Computed values

We ran r2SCAN meta-GGA on the (211) face of VW [Pm-3m] and found that its surface energy σ is 3.4 J/m^2.
When K2BiNbO6 [R3] is calculated with HSE06 hybrid DFT, the calculated smallest direct band-gap energy E_g,dir is 2.66 eV and the calculated band gap including spin-orbit coupling is 2.64 eV.